Simulation summary

[r2SCAN+U] ZnNi3B4O10 (space group P1, #1): formation enthalpy = -2.1 eV/atom